monoclinic (P21/c) ZrO2 where Al occupies 3.12% of the cation sites and Cl occupies 1.56% of the anion sites, fully relaxed, single Zr31AlO63Cl SQS by LDA => mean static permittivity (at fixed strain) 19.3, lowest principal static permittivity (at fixed strain) 16.0, middle principal static permittivity (at fixed strain) 20.2, highest principal static permittivity (at fixed strain) 21.8
an antiparallel bilayer of H-WTe2 on HfS2 midway between AbC AcA and AbC BaB stacking, sites lettered from the bottom, anions in capitals, strained to a common lattice by optB86b-vdW (remark: not checked against measurements; rough, as the gap is nearly or fully closed; sensitive to the choice of valence shells) => energy relative to AbC AcA stacking 29.78 meV per unit cell, interlayer spacing between the facing atomic planes 3.330 Å
aqueous cleavage of the Si-H bond of Si(OH)-H on an edge of a ten-atom cage cut from silicon and capped with H, as on a (100) face (a cluster model of silicon) by acid hydrolysis with H3O⁺, microsolvated by 3 additional H2O, c(etchant) = 1 mol/L, direct path without an adduct by PBE0-D3(BJ)/SMD//B3LYP-D4 (remark: this method missed its lab check; probably too high, as the hydronium must stay beside the bond) => Gibbs energy barrier at 25 °C (largest rise from the reactants or any minimum reached first) 111.6 kJ/mol, log10 of the Eyring rate per bond in s⁻¹ (25 °C, 1 mol/L of etchant) -6.8
2×1-reconstructed Ge(001), otherwise H-terminated, reaction Ga(C2H5)2* → GaH(C2H5)* + C2H4(g) (β-hydride elimination; the group's β H atom goes to the Ga atom that bore the alkyl) at the two atoms of one dimer (Ge-Ga(C2H5)2 and Ge-H), A = 2.56 nm² per surface cell by RPBE//r2SCAN+rVV10 (remark: not checked against measurements) => reaction energy (to the separated products) 0.91 eV, reaction energy (to the adsorbed products, before desorption) 0.97 eV, desorption energy of the gaseous product -0.06 eV
amorphous oxide with a metal composition of In:Ga:Zn = 2:3:1, O atom (bonded to 2 In, 1 Ga and 1 Zn; to 2 In and 2 Ga without the defect; 1.62 Å from the defect) at an O vacancy (charge +2; the missing O was bonded to 1 In, 2 Ga and 1 Zn; nearest metals In at 2.0 Å, Ga at 2.0 Å, Zn at 2.2 Å, Ga at 2.4 Å and Ga at 3.4 Å) by r2SCAN (remark: such values missed their lab check; a learned potential made the glass; includes a lasting rearrangement of the glass) => quadrupole coupling C_Q of ¹⁷O 4.28 MHz, field-gradient asymmetry η 0.21
Ru in Fm-3m, under a constant hydrostatic pressure of 8 GPa, in tension along [100], other stresses relaxed, stress and strain counted from the hydrostatic state by r2SCAN => transverse strain (along [010], at 1% tensile strain) -0.3 %, transverse strain (along [010], at 2.5% tensile strain) -0.8 %, transverse strain (along [010], at 5% tensile strain) -1.5 %, transverse strain (along [010], at 7.5% tensile strain) -2.1 %
Sn-alloyed polar Pca2₁ HfO2 with Sn on 6.25% of cation sites, (001) film, 0% biaxial strain, Hf30Sn2O64 SQS cell, homogeneous polarization switching with polar and spacer layers interchanged by PBEsol (remark: the same calculation in r2SCAN+rVV10 missed its lab check; real films switch at far lower fields) => intrinsic coercive field from the path's steepest slope (forward) 16.6 MV/cm, intrinsic coercive field from the path's steepest slope (backward) 16.7 MV/cm
amorphous In-Ga oxide (In:Ga = 2:1), In atom (bonded to 5 O at 2.07 to 2.13 Å), defect-free, quenched sample 8 by r2SCAN (remark: such values missed their lab check, which had only other elements; a learned potential made the glass; the sign means little, as η is near 1) => quadrupole coupling C_Q of ¹¹⁵In 149 MHz, field-gradient asymmetry η 0.91
ordered Hf0.5Zr0.5O2 in Pc, monoclinic, C(O)–Sc(Hf) pair, polar orthorhombic phase, Hf and Zr in alternate (001) planes, charge +1, on the O site with 2 Hf at 2.04 to 2.13 Å and 1 Zr at 2.17 Å, atom: C with 2 O at 1.44 to 1.56 Å, 1 Zr at 2.17 Å, 1 Sc at 2.24 Å and 1 Hf at 2.37 Å, part of the defect by HSE06 ΔSCF on r2SCAN geometries (remark: such values missed their lab check; the ground state's spin is unsure) => core-level C 1s binding-energy shift (relative to C on O's site at charge -2) 5.33 eV
cobalt disilicide, large monolayer island on the (111) surface, fluorite-type, no reconstruction, T = 0 K Wulff shape from three step types: A (close-packed, square microfacet), B (close-packed, triangular microfacet), open along [11-2] by PBEsol (remark: the same calculation in r2SCAN+rVV10 missed its lab check) => ratio of the island's greatest width to its least 1.06, share of the island's perimeter (taken by the A step) 12 %, share of the island's perimeter (taken by the B step) 52 %, share of the island's perimeter (taken by the open step along [11-2]) 36 %
α-antimony tritelluride, Ga(Sb) center by HSE06 (remark: an unsure finite-size correction; spin-orbit coupling matters here, and is left out; a charge may not be stable; this method missed its lab check) => transition level above valence band (0/-1) 0.16 eV, transition level above valence band (-1/-2) 0.17 eV
Ti(OiPr)4 adsorbed on bare rutile TiO2(110), coverage 0.65 per nm², reacted: split into TiC9H21O3 (on O and Ti) and C3H7O (on Ti), 1 Ti-O bond opened by RPBE-D3//r2SCAN+rVV10 (remark: not checked against measurements; depends on the slab's thickness; other products may be lower) => reactive adsorption energy from the gas (negative if exothermic) -2.82 eV
gaseous Sn(N(CH3)2)Cl by ωB97X-D3(BJ) => dipole moment 3.22 D
oxygen vacancy in amorphous In–Sn–Zn–O (In:Sn:Zn = 4:1:1) by HSE06 (remark: a learned potential made the glass; not checked against measurements) => standard deviation over sites of the lowest single-hop barrier (charge +2, the vacancy moves) 0.35 eV
Er-substituted Pbca HfO2 (antipolar orthorhombic), Er/(all cations) = 6.25%, compensating O vacancy site fraction = 1.56%, coherent with the (001) plane of the polar phase at 0% biaxial strain, in its own most stable orientation, one SQS supercell (Hf30Er2O63) by LDA (remark: not checked against measurements) => energy relative to the polar Pca21 film -10.8 meV per formula unit
amorphous Ga-Zn oxide (Ga:Zn = 1:1), Zn atom (bonded to 4 O; 2.11 Å from the defect) at an O vacancy (charge +2; the missing O was bonded to 2 Ga and 1 Zn; nearest metals Ga at 2.0 Å, Ga at 2.1 Å, Zn at 2.1 Å, Ga at 2.2 Å and Ga at 3.2 Å) by HSE06 on r2SCAN geometries (remark: such values missed their lab check; a learned potential made the glass; includes a lasting rearrangement of the glass) => quadrupole coupling C_Q of ⁶⁷Zn -28.8 MHz